Computed values

DFT (r2SCAN) predicts that the B_Si defect in Si₂CN₄ [Aea2, No. 41] has a no. of unpaired e⁻ (charge 0) of 1 and a no. of unpaired e⁻ (charge -1) of 0.0.

DFT (r2SCAN) gives the Be_C defect in diamond (C) (remark: the spin is unsure) a no. of unpaired e⁻ (charge +1) of 3, a no. of unpaired e⁻ (charge -1) of 1, a no. of unpaired e⁻ (charge -2) of 0.0, a Be local moment for q = +1 (PAW sphere) of 0.38 μB and a Be local moment for q = -1 (PAW sphere) of 0.12 μB.

DFT (r2SCAN) predicts that the Mo_In defect in bixbyite In₂O₃ [Ia-3, No. 206] (on the 24d site with 6 O neighbours at a mean 2.19 Å) (remark: a lower state may be missing; the spin is unsure) has a no. of unpaired e⁻ (charge +3) of 0.0, a no. of unpaired e⁻ (charge +2) of 1, a no. of unpaired e⁻ (charge +1) of 2, a Mo local moment for q = +2 (PAW sphere) of 0.84 μB and a Mo local moment for q = +1 (PAW sphere) of 1.69 μB.

DFT (r2SCAN) predicts that the Tiᵢ defect in tetragonal ZrO₂ (remark: the spin is unsure; a lower state may be missing) has a no. of unpaired e⁻ (charge +4) of 0.0, a no. of unpaired e⁻ (charge +2) of 2, a no. of unpaired e⁻ (charge +1) of 1 and a no. of unpaired e⁻ (charge 0) of 0.0.

DFT (r2SCAN) gives H on C's site in 3C-SiC [F-43m] a no. of unpaired e⁻ (charge +3) of 0.0, a no. of unpaired e⁻ (charge +1) of 0.0, a no. of unpaired e⁻ (charge 0) of 1 and a H local moment for q = 0 (PAW sphere) of -0.01 μB.

r2SCAN+rVV10 predicts that the Znᵢ defect in 2H-WS₂ [P6₃/mmc, No. 194] (remark: the spin is unsure; a lower state may be missing) has a no. of unpaired e⁻ (charge +2) of 0.0, a no. of unpaired e⁻ (charge +1) of 1, a no. of unpaired e⁻ (charge 0) of 0.0 and a Zn local moment for q = +1 (PAW sphere) of 0.16 μB.

DFT (r2SCAN) gives the Nᵢ defect in ZB GaAs (remark: a lower state may be missing) a no. of unpaired e⁻ (charge +1) of 0.0, a no. of unpaired e⁻ (charge 0) of 1 and a no. of unpaired e⁻ (charge -1) of 0.0.

DFT (r2SCAN) gives interstitial P in InAl7N8 [Cm] (an ordered alloy) (remark: the spin is unsure; a lower state may be missing) a no. of unpaired e⁻ (charge +3) of 0.0, a no. of unpaired e⁻ (charge +1) of 2, a no. of unpaired e⁻ (charge 0) of 1, a no. of unpaired e⁻ (charge -1) of 0.0, a P local moment for q = +1 (PAW sphere) of 0.45 μB and a P local moment for q = 0 (PAW sphere) of 0.29 μB.

r2SCAN+rVV10 gives interstitial Ti in 2H-WSe2 [P63/mmc] (remark: the spin is unsure; a lower state may be missing) a no. of unpaired e⁻ (charge +2) of 2, a no. of unpaired e⁻ (charge +1) of 3, a Ti local moment for q = +2 (PAW sphere) of 1.54 μB and a Ti local moment for q = +1 (PAW sphere) of 1.86 μB.

r2SCAN+rVV10 predicts that S on Sb's site in zinc-blende GaSb [F-43m] has a no. of unpaired e⁻ (charge +1) of 0.0, a no. of unpaired e⁻ (charge 0) of 1 and a S local moment for q = 0 (PAW sphere) of 0.09 μB.

DFT (r2SCAN) gives Ti on Ca's site in CaF2 [Fm-3m] (remark: the spin is unsure) a no. of unpaired e⁻ (charge +2) of 0.0, a no. of unpaired e⁻ (charge +1) of 1, a no. of unpaired e⁻ (charge 0) of 2, a no. of unpaired e⁻ (charge -2) of 2, a Ti local moment for q = +1 (PAW sphere) of 0.94 μB and a Ti local moment for q = 0 (PAW sphere) of 1.76 μB.

DFT (r2SCAN) gives the Co_Ga defect in ZnInGaO₄ [R3m, No. 160] a no. of unpaired e⁻ (charge +2) of 4, a no. of unpaired e⁻ (charge +1) of 3, a no. of unpaired e⁻ (charge -1) of 3, a Co local moment for q = +2 (PAW sphere) of 2.42 μB, a Co local moment for q = +1 (PAW sphere) of 2.28 μB and a Co local moment for q = -1 (PAW sphere) of 2.65 μB.

DFT (r2SCAN) predicts that the Fe_Mg defect in MgAl₂O₄ spinel [Fd-3m, No. 227] has a no. of unpaired e⁻ (charge +2) of 4, a no. of unpaired e⁻ (charge +1) of 5, a no. of unpaired e⁻ (charge 0) of 4, a no. of unpaired e⁻ (charge -1) of 3, a Fe local moment for q = +2 (PAW sphere) of 3.51 μB and a Fe local moment for q = +1 (PAW sphere) of 4.07 μB.

DFT (r2SCAN) predicts that the Ba_Si defect in Si₂ON₂ [Cmc2₁, No. 36] (remark: the spin is unsure) has a no. of unpaired e⁻ (charge 0) of 2, a no. of unpaired e⁻ (charge -1) of 1, a no. of unpaired e⁻ (charge -2) of 0.0, a Ba local moment for q = 0 (PAW sphere) of 0.00 μB and a Ba local moment for q = -1 (PAW sphere) of 0.00 μB.

DFT (r2SCAN) predicts that the Hf_Al defect in ordered Ga₀.₁₂₅Al₀.₈₇₅N [Cm, No. 8] (an ordered alloy, on the 4b site with 4 N neighbours at a mean 1.89 Å) has a no. of unpaired e⁻ (charge +1) of 0.0 and a no. of unpaired e⁻ (charge 0) of 1.

DFT (r2SCAN) gives Co on Al's site in wurtzite AlN [P63mc] a no. of unpaired e⁻ (charge +2) of 0.0, a no. of unpaired e⁻ (charge 0) of 4, a no. of unpaired e⁻ (charge -1) of 3, a no. of unpaired e⁻ (charge -2) of 2, a Co local moment for q = 0 (PAW sphere) of 2.85 μB and a Co local moment for q = -1 (PAW sphere) of 2.48 μB.